First-principles data

* C9H11Cl3N2O5 (P-1): r²SCAN+rVV10 shifted to the HSE06 gap energy at which direct absorption first reaches 1 per micrometre 3.91 eV, theoretical energy difference ΔE (absorption onset minus band gap) 0.07 eV, energy at which direct absorption first reaches 10 per micrometre 4.00 eV, absorption coefficient at 589 nm from direct transitions 0.00 per μm, ideal solar cell efficiency for a 0.5 μm thick absorber with direct absorption only 0.1 %
* Ag8F6O (R-3): r2SCAN ratio of absorption cross-section to particle volume for a small sphere suspended in water at wavelengths of 400 to 700 nm 11 μm²/μm³, ratio of absorption cross-section to particle volume for a small sphere suspended in water at wavelengths of 700 to 1350 nm 3.7 μm²/μm³
* MgZn7 (Fm-3m): r2SCAN mean atoms-in-molecules (AIM) charge on Mg 1.57 e, mean atoms-in-molecules (AIM) charge on Zn -0.22 e
* GeLa2Zn5 (Cmcm): r2SCAN ratio of absorption cross-section to particle volume for a small sphere suspended in water at wavelengths of 400 to 700 nm 14 μm²/μm³, ratio of absorption cross-section to particle volume for a small sphere suspended in water at wavelengths of 700 to 1350 nm 5.3 μm²/μm³